DFT results

tetragonal Sc-Co-Al compound Sc2CoAl8 in P4/mmm, No. 123, neutral interstitial C (C_i), 33-site supercell, all Δμ = 0 relative to the elemental phases
functional: HSE06
remark: doubtful: it includes the strain energy of another functional's geometry
defect formation energy: 0.88 eV

rhombohedral Al7As3P2Sb2 in R3m, No. 160, neutral Al-on-As antisite (AlAs) (site 1 of 3), 56-site supercell, all Δμ = 0 relative to the elemental phases
functional: LDA
remark: doubtful: it includes the strain energy of another functional's geometry
defect formation energy: 3.21 eV

Ca3Pt7Cu2 in C2/m, neutral Cu-on-Ca antisite (16-fold site), 36-atom cell, from the pure elements
functional: HSE06
remark: doubtful: it includes the strain energy of another functional's geometry
defect formation energy: 2.90 eV

Zn2SeTe in R3m, neutral Te-on-Zn antisite (next to 3 Se and 1 Te), 28-atom cell, from the pure elements
functional: PET-OMAD-S (machine-learned potential)
defect formation energy: 2.80 eV